compound & symmetry & case & method & remark & isotropic ⁹¹Zr hyperfine coupling a [MHz] \\
\hline
monoclinic ZrO2 & P21/c & Te on O's site, charge -1, spin 1/2, on the O site with 3 Zr at a mean 2.09 Å, about C1 symmetry, nucleus: Zr with 7 O at 2.04 to 2.39 Å and 1 Te at 3.41 Å, 4.12 Å from the atom with the most spin & r²SCAN on HSE06 geometries & hardly checked against measurements for such a metal; much of the isotropic part may be the PAW potential's error; the isotropic part is numerically unsure by about 3 MHz; the orbital term is left out, and may be large; the isotropic part lacks core polarization; in a test radical the isotropic part was over 25% off the all-electron value & 3.76 \\